First-principles data

Within r2SCAN ΔSCF on r2SCAN+rVV10 geometries, a surface Zr atom (bonded to 6 O, and to O of the adsorbate; 1.3 Å below the adsorbate-free surface's top heavy atom; one of 2 alike) beside reacted acetylacetone (enol) (split into C5H7O2 (on Zr) and H (on O)) on bare monoclinic ZrO2(-111) (coverage 0.75 per nm²) (remark: its lab check passed, but had no case like this; other products may be lower; less sure for a transition metal in a compound) is found to have a Zr 3d5/2 core-level shift with respect to the substrate line of 0.09 eV, an initial-state term of ΔE_B(Zr 3d5/2) relative to the substrate line of 0.04 eV and a final-state contribution to the Zr 3d5/2 core-level shift relative to the substrate peak of 0.05 eV. A Zr atom (bonded to 4 Cl, and to F of the surface) of intact adsorbed ZrCl4 on α-cristobalite-type SiO2(101) with a surface fluorine concentration of 4.9 × 10¹⁸ atoms m⁻² (adsorbed at a surface density of 0.61 × 10¹⁴ per cm²) was studied in r2SCAN ΔSCF on r2SCAN+rVV10 geometries (remark: not checked against measurements; less sure for a transition metal in a compound), where its Zr 3d5/2 binding energy shift relative to Zr bonded to 4 Cl in gas-phase ZrCl4 equals -0.58 eV, its initial-state contribution to the Zr 3d5/2 core-level shift relative to Zr bonded to 4 Cl in gas-phase ZrCl4 equals 0.00 eV and its final-state contribution to the Zr 3d5/2 core-level shift relative to Zr bonded to 4 Cl in gas-phase ZrCl4 equals -0.58 eV.